Simulation summary

1. Cu(acac)2 adsorbed on Al-terminated θ-CuAl2(001) precovered with 1.6 CH3CH(CH2)CH3 per nm², 1.83 nm² cell, acac: acetylacetonate: rev-vdW-DF2 (remark: this method missed its lab check on clean surfaces; a bond is so stretched that an adsorbate may be little more than its pieces; the layer rearranges into a lower form than its reference; a pose with a barely broken bond is lower; an adsorbed state may be short-lived; it may split as it lands) adsorption energy E_ads (negative = bound) -4.42 eV
2. NEt3 adsorbed on hydroxylated monoclinic HfO2(-111), with 2.3 terminal OH and 2.3 bridging OH per nm², coverage 0.76 × 10¹⁴ cm⁻², molecular state: rev-vdW-DF2//r2SCAN+rVV10 (remark: not checked against measurements) adsorption energy (negative if bound) -0.89 eV
3. AlMe2Cl adsorbed on AlN(10-10), with one NH2 on each top Al and one H on each top N, coverage 1.08 per nm², intact: HSE06-D3//r2SCAN+rVV10 (remark: not checked against measurements; counts from the monomer, though the vapour can be largely dimers) adsorption energy (negative if bound) -1.94 eV
4. H2O2 adsorbed on TiN(111), with a full layer of NH in the places of the next N, coverage 1.08 per nm², intact: vdW-DF2 (remark: not checked against measurements; an idealized termination; at best metastable, as a reacted form is lower in r2SCAN+rVV10) adsorption energy (negative if bound) -0.34 eV
5. BMe3 adsorbed on bare C54-TiSi2(001), coverage 0.64 × 10¹⁴ cm⁻², molecular state: optB88-vdW (remark: not checked against measurements; the thin slab distorts; the surface is metastable, as it has a lower form; a bond of the surface opens) adsorption energy (negative if bound) -1.13 eV
6. Si2H6 adsorbed on the Mo(110) surface precovered with 2.9 × 10^14 (CH3)3CN/cm², 1.75 nm² of surface per periodic cell: optB88-vdW//rev-vdW-DF2 (remark: the same calculation in rev-vdW-DF2 missed its lab check on clean surfaces; it may split as it lands) adsorption energy E_ads (negative = bound) -0.45 eV
7. 3-hexyne adsorbed on Si(100)-(2×1), with one OH and one H on each dimer, and every OH on the same side of the row, coverage 0.85 × 10¹⁴ cm⁻², molecular state: r2SCAN+rVV10 (remark: not checked against measurements; at best metastable, as a reacted form is lower in r2SCAN+rVV10) adsorption energy (negative if bound) -0.63 eV
8. CF4 adsorbed on bare Rh(111), coverage 1.01 per nm², intact: vdW-DF2 (remark: the same calculation in r2SCAN+rVV10 missed its lab check) adsorption energy (negative if bound) -0.18 eV
9. SiH3(NMe2) adsorbed on bare wurtzite ZnO(10-10), coverage 0.75 × 10¹⁴ cm⁻², molecular state: rev-vdW-DF2//r2SCAN+rVV10 (remark: not checked against measurements; at best metastable, as a reacted form is lower in r2SCAN+rVV10) adsorption energy (negative if bound) -1.26 eV
10. NO adsorbed on the (010) surface of ScSi with mixed Sc/Si termination (lattice parameters c < a < b): RPBE//rev-vdW-DF2 (remark: the same calculation in rev-vdW-DF2 missed its lab check) adsorption energy E_ads (negative = bound) -2.65 eV, formation energy relative to NH3(g), H2O(g) and H2(g) 1.44 eV
11. SiH2Cl2 adsorbed on Ge(100)-(2×1), with one OH and one H on each dimer, and every OH on the same side of the row, coverage 0.78 per nm², intact: HSE06-D3//r2SCAN+rVV10 (remark: not checked against measurements; at best metastable, as a reacted form is lower in r2SCAN+rVV10) adsorption energy (negative if bound) -0.64 eV
12. NF3 on 1 ML fcc-site H preadsorbed on Ru(0001), coverage 0.99 × 10¹⁴ cm⁻², molecular state: rev-vdW-DF2 (remark: not checked against measurements) adsorption energy (negative if bound) -0.15 eV
13. GaEt3 adsorbed on β-Si3N4(0001) with 6.0 F and 6.0 NH per nm², coverage 0.67 × 10¹⁴ cm⁻², molecular state: rev-vdW-DF2//r2SCAN+rVV10 (remark: not checked against measurements) adsorption energy (negative if bound) -0.60 eV
14. Al(N(CH3)2)Cl2 on the Al-terminated Al3Ti(110) surface: RPBE//rev-vdW-DF2 (remark: the same calculation in rev-vdW-DF2 missed its lab check) adsorption energy E_ads (negative = bound) -1.29 eV, reaction energy of formation from solid aluminum and the gases CH4, NH3, HCl and H2 -1.27 eV
15. WF6 adsorbed on bare θ-TaN(0001), ending in Ta, coverage 1.12 per nm², intact: r2SCAN+rVV10 (remark: this method missed its lab check; the surface is metastable, as it has a lower form; at best metastable, as a reacted form is lower in r2SCAN+rVV10) adsorption energy (negative if bound) -3.00 eV
16. AlH(CH3)Br(ads) on Al3Sc(111) with Al/Sc termination: rev-vdW-DF2 (remark: this method missed its lab check; some starts fell apart, so it may be short-lived) adsorption energy E_ads (negative = bound) -1.80 eV, formation energy ΔE_f with respect to solid aluminum and gaseous HBr, CH4 and H2 -1.81 eV
17. MoF5 adsorbed on Si-terminated t-MoSi2(112): optB88-vdW//rev-vdW-DF2 (remark: the same calculation in rev-vdW-DF2 missed its lab check) adsorption energy E_ads (negative = bound) -2.87 eV, ΔE_f (vs. Mo(s), HF(g), H2(g)) -3.90 eV
18. TMA/NiO(100) (clean surface), coverage 0.73 × 10¹⁴ cm⁻², molecular state: rev-vdW-DF2//r2SCAN+rVV10 (remark: not checked against measurements; no Hubbard U; counts from the monomer, though the vapour can be largely dimers) adsorption energy (negative if bound) -2.00 eV
19. BH3/Co(0001) adsorption system: RPBE//rev-vdW-DF2 (remark: the same calculation in rev-vdW-DF2 missed its lab check) adsorption energy E_ads (negative = bound) -1.66 eV
20. Ta(CH3)3Cl2/TaSi2(10-12) (Si-terminated): RPBE//rev-vdW-DF2 (remark: the same calculation in rev-vdW-DF2 missed its lab check) adsorption energy E_ads (negative = bound) 0.88 eV, formation energy ΔE_f with respect to solid tantalum and gaseous CH4, HCl and H2 1.94 eV
21. C2H6* on the Si-terminated RhSi(011) surface (MnP structure type, axes b < a < c): optB88-vdW//rev-vdW-DF2 (remark: the same calculation in rev-vdW-DF2 missed its lab check) adsorption energy E_ads (negative = bound) -0.32 eV, energy of formation from CH4(g) and H2(g) 0.39 eV
22. adsorbed COS on a bare α-Al2O3 (0001) surface, coverage 0.73 × 10¹⁴ cm⁻², molecular state: RPBE-D3//r2SCAN+rVV10 (remark: not checked against measurements) adsorption energy (negative if bound) -1.16 eV
23. CF3COOH on bare beta-Mo2N(001), coverage 0.69 × 10¹⁴ cm⁻², molecular state: vdW-DF2 (remark: the same calculation in r2SCAN+rVV10 missed its lab check; the surface is metastable, as it has a lower form) adsorption energy (negative if bound) -1.89 eV
24. tBuOH adsorbed on hydroxylated anatase TiO2(001), with 4.7 terminal OH per nm², coverage 0.78 per nm², intact: rev-vdW-DF2//r2SCAN+rVV10 (remark: not checked against measurements; the real surface's reconstruction is left out) adsorption energy (negative if bound) -0.87 eV